| crystal | symmetry | system | functional | substitution energy [eV] |
|---|---|---|---|---|
| tetragonal cobalt(II) telluride (CoTe) | No. 129 | Fe<sub>Co</sub>, 1/16 substitution | rVV10 | 0.1 |